Computed values

| Crystal | Symmetry | Case | Theory | Result |
|---|---|---|---|---|
| Pt5Sn | #65 | - | r2SCAN | lattice constant a 4.025 Å; lattice constant b 11.88 Å; lattice constant c 4.001 Å |
| CoNi5 | #10 | (001) facet, 18.0 Å thick layer | PBEsol | theoretical band gap 0.00 eV |